Calculated properties

formula; case; functional; remark; impurity segregation energy from substitutional solution in bulk iridium, energetically most favourable site (negative if bound) [eV]
Ta at the Σ5 (210)[001] symmetric tilt grain boundary in fcc Ir; one solute atom per 0.83 nm²; r²SCAN; this method missed its lab check; -0.18